{"compound": "orthorhombic barium monoferrite", "space_group": "Cmc21, orthorhombic", "system": "element: Fe", "method": "PBEsol+U+V (U and V by linear response)", "highest PBEsol+U+V on-site magnetic moment [μB]": 3.58}
{"compound": "Ba2CuIrO6", "space_group": "I4/m", "system": "element: Ir", "method": "PBEsol+U+V (U and V by linear response)", "highest PBEsol+U+V on-site magnetic moment [μB]": 1.06}